Computed values

crystal & space group & system & method & remark & result & expt. \\
\hline
FeOCl (iron oxychloride) & Pmn2$_1$ & - & r²SCAN+rVV10 & - & ρ 3.38 g/cm3; cohesive energy of the solid 4.44 eV per atom & FeOCl (Pmmn): density 3.606 g/cm³ (single crystal, X-ray density) \\
WSb$_2$O$_6$ & Fmm2 & gap: HSE06, wavelength: 589, thickness: 500 & r²SCAN+D4 with independent particles and HSE06's gap, where absorption reaches 1 per μm & by direct transitions alone, 0.95 eV above the indirect gap & photon energy at α = 1 × 10⁴ cm⁻¹ 4.16 eV & - \\
KMo2O5 & Cmmm & - & r²SCAN+U & - & ρ 5.21 g/cm3; DOS at E$_F$ 0.13 per eV per atom & - \\
Mn2Ir & Pnma & - & r²SCAN & - & magnetic moment per atom 0.0 μB per atom & - \\
MnCuKS$_2$ & Cccm & - & GGA-PBE & - & V/N 20 A^3/atom & - \\
Ir$_2$RhW$_2$B$_5$ & Imm2 & - & r²SCAN & - & modulus of rigidity 186 GPa; Young's modulus (Y) 465 GPa & - \\
SbF$_5$ (antimony pentafluoride) & Cmc2$_1$ & - & r²SCAN+U & - & ρ 3.58 g/cm3 & - \\
Sr$_{12}$O$_{26}$ & P-1 & - & r²SCAN & - & E$_{form}$ -2.0 eV per atom & - \\